{"formula": "MnNiS4", "sg": "C2/m", "case": "sheet, 2-layer-thick film", "xc": "r2SCAN+rVV10", "remark": "doubtful", "spin polarisation near the Fermi level [%]": 4.85}
{"formula": "KNa2NiO2", "sg": "I4/mmm", "case": "Fe substituting for Ni, 1 in 5", "xc": "r²SCAN", "net spin moment of the cell [μB]": 7}
{"formula": "PtNi8", "sg": "I4/mmm", "case": "(100) slab, 15.0-Å-thick slab", "xc": "GGA-PBEsol", "work function [eV]": 4.70}
{"formula": "NiBi4", "sg": "P4/nbm", "case": "(100) surface, 9.7 Å film", "xc": "GGA-PBEsol", "density of states within about 0.2 eV of the Fermi level [states/eV per atom]": 0.566}
{"formula": "MgSc2O", "sg": "R3m", "case": "(11-20) surface, 4.8 Å film", "xc": "r²SCAN", "surface energy [J/m2]": 1.23}
{"formula": "Ti3AlCu12", "sg": "Fmm2", "xc": "GGA-PBEsol", "density of states within about 0.4 eV of the Fermi level [states/eV per atom]": 0.490, "energy of mixing from TiCu3 and AlCu3 in the Pmmn structure [meV/atom]": 14.35}
{"formula": "RbSO4F", "sg": "P-1", "xc": "HSE", "theoretical widest gap near the Fermi level [eV]": 5.807, "theoretical gap between filled and empty levels [eV]": 5.807}
{"formula": "ScFeSi", "sg": "I4/mmm", "case": "(100) slab, 3.8-Å-thick slab", "xc": "HSE", "remark": "doubtful: it includes the strain energy of another functional's geometry", "surface energy [J/m2]": 1.60}